Formula & Symmetry & Functional & Remark & Result \\
\hline
orthorhombic Al$_{3}$YCaO$_{7}$ & Cmm2 & r2SCAN meta-GGA & - & hole effective mass along the c axis 2.9 m_e; effective mass of holes in the b direction 9.0 m_e \\
rhombohedral Ti$_{2}$PSe$_{2}$ & R-3m & r2SCAN+rVV10 & - & calculated bandgap 0.0 eV \\
monoclinic C$_{12}$H$_{12}$N$_{2}$O$_{2}$S$_{2}$ & P2$_{1}$/c & r2SCAN+rVV10 & - & average electron effective mass 13.00 m_e \\
monoclinic Zn$_{3}$CuSc & P2$_{1}$/m & r2SCAN meta-GGA & - & ħω_p (intraband, unscreened) 4.49 eV; lowest principal unscreened plasma frequency 4.17 eV; lowest volume plasmon energy E$_{p}$ 12.62 eV; −ε$_{1}$/ε$_{2}$ at 633 nm 0.34; absorptance averaged over the solar spectrum in the opaque limit 35 %; visible transmittance T$_{vis}$ at a film thickness of 10 nm 24 % \\
trigonal Cu$_{2}$GeSe$_{3}$ & P31m & r2SCAN meta-GGA & - & optical dielectric constant (real part, 633 nm) 5.3; optical dielectric constant (imaginary part, 633 nm) 6.0 \\
Rb4NpO5 & I4 & r2SCAN meta-GGA & - & Np–O nearest-neighbor distance 2.00 Å; Rb–O nearest-neighbor distance 2.79 Å \\
orthorhombic Y$_{2}$Te$_{2}$Se & Ibam & r2SCAN+rVV10 & - & density of states at the Fermi level with spin-orbit coupling 0.007 per eV per atom \\
FeCoAlB2 & Amm2 & r2SCAN meta-GGA & metallic, and in good metals electrons carry most of the heat & K/G 1.62; compressional wave velocity 8.10 km/s; shear sound velocity 4.72 km/s; Debye-averaged speed of sound 5.23 km/s; Debye temperature θ$_{D}$ 750 K; κ$_{L}$,min 2.3 W/(m K) \\
cubic ZnCuPtMn & F-43m & r2SCAN meta-GGA & - & magnetic moment 0.0 μ_B/atom \\
Y12Fe3In2 & I4/mmm & r2SCAN meta-GGA & - & ΔE$_{f}$ -0.1 eV/atom \\
rhombohedral NiBi$_{2}$GeO$_{6}$ & R3 & r2SCAN+U & - & principal EFG component V$_{zz}$ at the Ni site 0.22 ×10²¹ V/m²; electric field gradient asymmetry η at the nickel nucleus 0.19; magnitude of the Ni quadrupole coupling constant 0.873 MHz; highest Ni NQR frequency 0.439 MHz; principal EFG component V$_{zz}$ at the Ge site 1.40 ×10²¹ V/m²; electric field gradient asymmetry η at the germanium nucleus 0.01 \\
Fe3Ni3Rh2 & Pmmm & r2SCAN meta-GGA & - & partial DOS of Fe 3d states at E$_{F}$ per eV and Fe atom 0.63; partial DOS of Ni 3d states at E$_{F}$ per eV and Ni atom 0.53; partial DOS of Rh 4d states at E$_{F}$ per eV and Rh atom 0.47 \\
monoclinic PaMnNaN$_{3}$ & C2/m & HSE06 hybrid DFT & - & calculated bandgap 1.4 eV \\
tetragonal PdRhBaAs$_{2}$ & I-4m2 & r2SCAN meta-GGA & - & average volume per atom 22 Å³ per atom \\
trigonal ordered Ba$_{0.5}$Sr$_{0.5}$PdP & P-3m1 & r2SCAN meta-GGA & - & optical dielectric constant (real part, 633 nm) -0.01; optical dielectric constant (imaginary part, 633 nm) 5.7 \\
monoclinic La$_{6}$AsP$_{5}$ & C2/m & HSE06 hybrid DFT & - & calculated lowest direct bandgap 0.48 eV; calculated fundamental gap including spin–orbit effects 0.00 eV \\